wurtzite AlN (space group P63mc), O on N's site next to Sc on Al's site, charge 0, spin 1/2, about C1 symmetry, nucleus: Al with 4 N at 1.87 to 1.90 Å, 5.31 Å from the atom with the most spin by r²SCAN on HSE06 geometries (remark: the isotropic part lacks core polarization) → isotropic ²⁷Al hyperfine coupling a 30.8 MHz, axial ²⁷Al hyperfine coupling b (A∥ = a + 2b) 1.69 MHz
alpha-Al$_{2}$O$_{3}$, defect pair of C on the O site and Zn on the Al site, charge -1, spin 1, about C1 symmetry, nucleus: Al with 5 O at 1.86 to 1.99 Å and 1 C at 1.94 Å, 1.94 Å from the atom with the most spin by DD-PBE0 on HSE06 geometries (remark: the isotropic part lacks core polarization) → isotropic ²⁷Al hyperfine coupling a 29.5 MHz, axial ²⁷Al hyperfine coupling b (A∥ = a + 2b) 5.26 MHz